Simulation summary

We ran r2SCAN+rVV10 on Al replacing Fe (Al_Fe) in orthorhombic FeB₄O₇ (Cmcm) (1 in 4) (remark: doubtful: the run may have ended in a false, metastable or unconverged electronic or spin state) and found that its highest spin moment of any atom is 3.246 μB.
We ran rev-vdW-DF2 on hexagonal Pd₆Ge₂As(101̄0) (P6̄2m) (11.9 Å film) and found that its vacuum work function is 4.81 eV.